First-principles data

MnRu3 [Cmmm] was studied in DFT-PBE, where its N(E) within ~0.2 eV of E_F equals 1.616 states/eV per atom, its average Fermi velocity equals 3.181 10⁵ m/s, its spin polarisation in the vicinity of the Fermi level equals 11.33 % and its largest atomic spin magnetic moment equals 2.788 μ_B.

Within DFT (r2SCAN), AsTe [Fm-3m] (remark: doubtful) is found to have a N(E) within ~0.2 eV of E_F of 0.514 states/eV per atom and an average Fermi velocity of 15.10 10⁵ m/s.

Within DFT (r2SCAN), PbSi2 [P3m1] is found to have a N(E) within ~0.2 eV of E_F of 0.054 states/eV per atom, a G_VRH of 37.60 GPa, a VRH Young's modulus of 93.13 GPa, an elastic stiffness constant C11 of 112.4 GPa, an elastic stiffness constant C12 of 36.00 GPa and an elastic stiffness constant C13 of 27.81 GPa.

AgMgAuSn [F-43m] (under 1.5 GPa) was studied in DFT-PBE, where its N(E) within ~0.2 eV of E_F equals 0.303 states/eV per atom and its average Fermi velocity equals 8.795 10⁵ m/s.